Within AFQMC on cohesion (with the RPA's size correction), LiNZn (#216) is found to have an auxiliary-field QMC cohesive energy E_coh of 3.02 eV atom⁻¹ and a relative correlation contribution to the cohesive energy of 54 %.
Within PBE, AsCsHg (#63) is found to have a ρ_calc of 5.39 g/cm³, an E_hull (compound itself excluded from the hull) of 20 meV per atom and a cohesive energy per atom of 1.64 eV atom⁻¹.
Co5F14 (P-1) was studied in r²SCAN+U, where its atomic volume equals 12.0 Å3/atom.
Within r2SCAN, Gd2NTlYb (#123) is found to have a magnetization M of 0.00 μB/atom.